{"formula": "K2NaNF6", "sg": "Fm-3m", "xc": "HSE06", "atomic volume [Å³ per atom]": 13.3}
{"formula": "Sc-Pt-Ni-Sn compound Sc4PtNi2Sn", "sg": "R-3m", "xc": "HSEsol", "softest optical mode frequency at q = 0 (negative if unstable) [cm^-1]": -46.15}